At the DFT (r2SCAN) level, Mg2Cu6As5 (I4/mmm) shows a plasma frequency of 4.95 eV, a r.m.s. Fermi speed of 7.24 ×10⁵ m/s, a ρλ of 15.0 ×10⁻¹⁶ Ω m², an ω_p,min of 4.77 eV, a maximum plasma energy ħω_p of 5.03 eV and a resistivity scaling figure of merit ρλ for the best axis of 14.2 ×10⁻¹⁶ Ω m².